{"compound": "tetragonal Mn4Al2B4O12Te", "space_group": "I-42m, tetragonal", "method": "r²SCAN+U with spin-orbit coupling", "canting angle [°]": 0.00, "weak moment per magnetic atom [μB]": 0.039}
{"compound": "tetragonal Sr2CrRuO6", "space_group": "P4/mcc, tetragonal", "method": "r²SCAN+U with spin-orbit coupling", "canting angle [°]": 0.61, "weak moment per magnetic atom [μB]": 0.036}
{"compound": "rhombohedral MnTcO3", "space_group": "R3c, rhombohedral", "method": "r²SCAN+U with spin-orbit coupling", "canting angle [°]": 0.03, "weak moment per magnetic atom [μB]": 0.011}